## Sr2Ni4GeP3 in Amm2
PBEsol results
remark: doubtful: it relaxed to a cell whose proportions differ from the given one's by over 8%
density of states within about 0.2 eV of the Fermi level: 0.549 states/eV per atom

## 1T-TaS2 in P-3m1, -0.75% uniaxial strain along [11-20]
r2SCAN+D3(BJ) results
density of states within about 0.2 eV of the Fermi level: 0.497 states/eV per atom
mean Fermi velocity: 5.345 10⁵ m/s
energy relative to the unstrained cell: 0.570 meV/atom
uniaxial stress, positive in tension: -1.253 GPa